Task: estimate the r2SCAN result for Ba2UOsO8 in P-1.
Answer: m_e* (DOS) 5.2 m_0, conduction band effective density of states N_c at room temperature 2.9e+20 per cm³, E_CB2 − E_CB1 0.05 eV, effective hole mass 13 m_0, m*_DOS,h 13 m_0 and effective DOS N_v (T = 300 K) 1.2e+21 per cm³

Q: What does r²SCAN+rVV10 give for C36H34N4O4 in P-1?
A: The m_e* (DOS) is 12 m_0, the conduction band effective density of states N_c at room temperature is 1e+21 per cm³, the E_CB2 − E_CB1 is 1.12 eV, the effective hole mass is 2.7 m_0, the m*_DOS,h is 3.1 m_0 and the effective DOS N_v (T = 300 K) is 1.4e+20 per cm³.

Task: estimate the r2SCAN result for Ga7AlO12 in P-1.
Answer: m_e* (DOS) 0.28 m_0, conduction band effective density of states N_c at room temperature 3.8e+18 per cm³, E_CB2 − E_CB1 2.89 eV, effective hole mass 4.2 m_0, m*_DOS,h 6.3 m_0 and effective DOS N_v (T = 300 K) 4e+20 per cm³

Q: What does r2SCAN give for β-ZnB4O7?
A: The m_e* (DOS) is 0.69 m_0, the conduction band effective density of states N_c at room temperature is 1.4e+19 per cm³, the E_CB2 − E_CB1 is 0.40 eV, the effective hole mass is 1.6 m_0, the m*_DOS,h is 2.5 m_0 and the effective DOS N_v (T = 300 K) is 9.7e+19 per cm³.

Task: estimate the r²SCAN+rVV10 result for CH3I in Pnma, no. 62.
Answer: m_e* (DOS) 1.5 m_0, conduction band effective density of states N_c at room temperature 4.6e+19 per cm³, E_CB2 − E_CB1 0.29 eV, effective hole mass 2.1 m_0, m*_DOS,h 3.8 m_0 and effective DOS N_v (T = 300 K) 1.9e+20 per cm³

Task: estimate the r2SCAN result for Ba2CdO6H6 in P2_1/c, no. 14.
Answer: m_e* (DOS) 0.42 m_0, conduction band effective density of states N_c at room temperature 6.8e+18 per cm³, E_CB2 − E_CB1 1.90 eV, effective hole mass 5.3 m_0, m*_DOS,h 5.1 m_0 and effective DOS N_v (T = 300 K) 2.9e+20 per cm³

Q: What does r²SCAN+U give for NiHg2TeO6 in R-3, no. 148?
A: The m_e* (DOS) is 0.20 m_0, the conduction band effective density of states N_c at room temperature is 2.2e+18 per cm³, the spacing of the two lowest conduction bands in the spin channel of the CBM is 2.35 eV, the effective hole mass is 2.2 m_0, the m*_DOS,h is 2.8 m_0 and the effective DOS N_v (T = 300 K) is 1.2e+20 per cm³.

Task: estimate the r²SCAN+U result for MoRb2CsF6 in P2_1/c, no. 14.
Answer: m_e* (DOS) 0.32 m_0, conduction band effective density of states N_c at room temperature 4.6e+18 per cm³, spacing of the two lowest conduction bands in the spin channel of the CBM 1.07 eV, energy offset to the CBM of the other spin channel 0.15 eV, m*_DOS,h 23 m_0 and effective DOS N_v (T = 300 K) 2.7e+21 per cm³

Task: estimate the r2SCAN result for HfGe2O6 in C2/c.
Answer: m_e* (DOS) 0.57 m_0, conduction band effective density of states N_c at room temperature 1.1e+19 per cm³, E_CB2 − E_CB1 1.57 eV, effective hole mass 3.6 m_0, m*_DOS,h 5.3 m_0 and effective DOS N_v (T = 300 K) 3.1e+20 per cm³

Q: What does r2SCAN give for Ru2Na2O7 in C2/m, no. 12?
A: The m_e* (DOS) is 12 m_0, the conduction band effective density of states N_c at room temperature is 1.1e+21 per cm³, the spacing of the two lowest conduction bands in the spin channel of the CBM is 0.00 eV, the effective hole mass is 6.7 m_0, the m*_DOS,h is 7.1 m_0 and the effective DOS N_v (T = 300 K) is 4.8e+20 per cm³.

Q: What does r²SCAN+rVV10 give for Al2AuCuTe4 in Pmn2_1, no. 31?
A: The m_e* (DOS) is 0.15 m_0, the conduction band effective density of states N_c at room temperature is 1.4e+18 per cm³, the E_CB2 − E_CB1 is 0.12 eV, the effective hole mass is 0.46 m_0, the m*_DOS,h is 0.71 m_0 and the effective DOS N_v (T = 300 K) is 1.5e+19 per cm³.

Q: What does r²SCAN+rVV10 give for Ag5LiBr6 in P3m1, no. 156?
A: The m_e* (DOS) is 0.35 m_0, the conduction band effective density of states N_c at room temperature is 5.2e+18 per cm³, the E_CB2 − E_CB1 is 0.61 eV, the effective hole mass is 1.2 m_0, the m*_DOS,h is 2.2 m_0 and the effective DOS N_v (T = 300 K) is 8.1e+19 per cm³.